Calculated properties

| formula | space group | case | method | remark | result |
|---|---|---|---|---|---|
| alpha-Al2O3 | R-3c | Cl on O's site next to Ga on Al's site, charge +2, spin 1/2, about C1 symmetry, nucleus: Al with 6 O at 1.83 to 1.98 Å, 1.94 Å from the atom with the most spin | PBEsol on HSE06 geometries | the sign means little, as η is near 1 | e²qQ/h of ²⁷Al 2.12 MHz |
| 2H-aluminum nitride | - | complex of a substitutional Sc impurity at the Al site and the Al vacancy, charge -1, spin 1, about Cs symmetry, nucleus: Al with 4 N at 1.87 to 1.89 Å, 1.89 Å from the atom with the most spin, mean of 2 alike | r2SCAN on HSE06 geometries | - | e²qQ/h of ²⁷Al 3.41 MHz; net unpaired spin inside the atomic Voronoi polyhedron 0.002 electrons |